Calculated properties

Compound & System & Functional & Remark & net per-cycle Al growth at 100 °C [atoms/nm²] & net per-cycle Cu growth at 100 °C [atoms/nm²] \\
\hline
thermal ALD of CuAl on Al/Cu-terminated η2-CuAl(001) (axes b < c < a) from Cu(dmap)2, then AlH3(N(CH3)3) & doses: 10 Pa for 2 s then 100 Pa for 10 s, with 5 s purges, dmap: 1-dimethylamino-2-propoxide & a mean-field microkinetic model on RPBE//rev-vdW-DF2 (worse than guessing on published processes) & this model missed its lab check; growth from the precursor alone may be false; the precursor already loosens a ligand as it lands; the model has no sink for the precursor's carbon, so any that stays limits growth; saturation is unsure, as dense layers rebuild the surface; no growth of CuAl; that may be false, as this functional puts deposition too far uphill; the co-reactant alone keeps depositing its own metal & 0.00 & 0.00 \\